Within DFT-r2SCAN, a Rh contact to BP(110) is found to have a γ_int of -0.12 J/m^2.

Within DFT-r2SCAN, a V₃Sb contact to diamond(110) is found to have a γ_int of 3.02 J/m^2.

Within DFT-r2SCAN, a MoP contact to GaN(0001̄) is found to have a γ_int of 1.21 J/m^2.

a Hf₅Si₃ contact to Si(100), with Ti segregation was studied in r2SCAN with HSE06 band edges (remark: this method failed its lab check), where its n-type barrier height equals 0.27 eV and its p-type barrier height equals 0.85 eV.

monoclinic Y₂SiO₅(101̄) on tetragonal SnO₂(110) was studied in r2SCAN+rVV10, where its work of separation per unit area equals 1.41 J/m^2, its d_min (film–substrate) equals 2.02 Å and its interface dipole Δ equals -0.91 eV.

Within DFT-r2SCAN, a Hf₅Si₃ contact to c-BN(001) is found to have a γ_int of 2.94 J/m^2.

(010)-oriented TiGe₂ contact on (001)-oriented germanium, with sulfur substituted for germanium at the interface (1.24×10¹⁴ cm⁻²) was studied in DFT-r2SCAN (remark: the contact is strongly strained; the reference site may not be converged; an idealized interface; this method failed its lab check), where its impurity energy at the interface relative to the Ge interior equals -3.19 eV, its bulk-to-interface segregation energy ΔE_seg (TiGe₂ bulk reference) equals -1.16 eV and its impurity energy in bulk TiGe₂ relative to bulk germanium equals -2.03 eV.

RhTe on 6H-SiC(000-1) was studied in DFT-r2SCAN, where its γ_int equals 0.49 J/m^2.

F-43m AlAs(110) on F-43m InP(110) was studied in r2SCAN+rVV10 with HSE06 band edges, where its valence band offset of AlAs with respect to InP equals -0.20 eV.

Pnma HfSi(001) on P-4m2 AlInAs2(100) [zincblende (110)] was studied in r2SCAN+rVV10, where its d_min (film–substrate) equals 2.40 Å and its interface dipole Δ equals -0.64 eV.

a LaPd₅ contact to H-terminated diamond(111) was studied in r2SCAN with HSE06 band edges (remark: this method failed its lab check), where its n-type barrier height equals 3.54 eV and its p-type barrier height equals 1.76 eV.

cubic CeO₂(110) on cubic AlP(110) was studied in r2SCAN+rVV10, where its work of separation per unit area equals 2.03 J/m^2, its d_min (film–substrate) equals 1.78 Å and its interface dipole Δ equals -2.55 eV.

the Mo(110)/In₂O₃(0001) (corundum type) interface was studied in r2SCAN+rVV10 (remark: this method failed a lab check: a work of adhesion's change between two substrates), where its interface separation energy equals 1.89 J/m^2, its adhesion work (no more than twice the surface energy of the metal) equals 1.89 J/m^2 and its contact angle θ equals 116 deg.

Within r2SCAN with HSE06 band edges, amorphous ZrO₂ covered by crystalline Ta₃NbN₄ (remark: a learned potential made the glass; doubtful) is found to have a p-type barrier height of 3.315 eV.

the interface of β-Ga₂O₃ with β-AlGaO₃, (010) orientation, at the in-plane lattice constant of β-AlGaO₃ was studied in a dielectric-dependent hybrid + SOC (remark: this method failed a lab check: barrier for holes), where its valence band offset of β-Ga₂O₃ with respect to β-AlGaO₃ equals 0.018 eV.

Within HSE06 + SOC, the interface of CdS₁₋ₓTeₓ (x = 0.0625) with In₀.₃₁₂₅Ga₀.₆₈₇₅As₀.₉₃₇₅Sb₀.₀₆₂₅, (110) orientation, at the in-plane lattice constant of InP is found to have a valence band offset of CdS₀.₉₃₇₅Te₀.₀₆₂₅ with respect to In₀.₃₁₂₅Ga₀.₆₈₇₅As₀.₉₃₇₅Sb₀.₀₆₂₅ of -1.217 eV, a calculated E_g(CdS₀.₉₃₇₅Te₀.₀₆₂₅) of 1.797 eV and a calculated E_g(In₀.₃₁₂₅Ga₀.₆₈₇₅As₀.₉₃₇₅Sb₀.₀₆₂₅) of 0.516 eV.

bcc K(110) on rhombohedral MoS₂(0001) was studied in r2SCAN+rVV10 (remark: this method failed a lab check: work of separation), where its work of separation per unit area equals 0.68 J/m^2.

Within DFT-r2SCAN, Ga in place of Si at the interface of NiSi(212) on Si(001) (0.56×10¹⁴ per cm²) (remark: an idealized interface; this method failed its lab check) is found to have a dopant-induced shift of the electron Schottky barrier of 0.01 eV.

Within DFT-r2SCAN, a WGe₂ contact to ZnTe(110) is found to have a γ_int of 1.29 J/m^2.

rhombohedral BaNiF₆(112̄0) on orthorhombic Rb₂PtS₂(011) was studied in r2SCAN+rVV10, where its work of separation per unit area equals 1.09 J/m^2, its d_min (film–substrate) equals 2.57 Å and its interface dipole Δ equals 4.24 eV.

Ni3Sb on AlN(0001) was studied in r2SCAN with HSE06 band edges (remark: this method failed its lab check), where its n-type barrier height equals 2.40 eV and its p-type barrier height equals 3.21 eV.

the cubic LaCd(100)/tetragonal Cu₂HgSiTe₄(001) interface was studied in r2SCAN+rVV10 with HSE06 band edges (remark: this method failed a lab check: a barrier's change between two metals on one substrate), where its n-type barrier height equals 0.56 eV and its p-type barrier height equals 0.13 eV.

Within DFT-r2SCAN, amorphous HfO₂ covered by Hf₃Sn (remark: a learned potential made the glass; this method failed a lab check: effective work function on HfO₂) is found to have an effective work function of 3.533 eV.

hexagonal Tm(0001) on orthorhombic SrSi₆N₈(010) was studied in r2SCAN+rVV10, where its d_min (film–substrate) equals 2.16 Å and its interface dipole Δ equals -0.92 eV.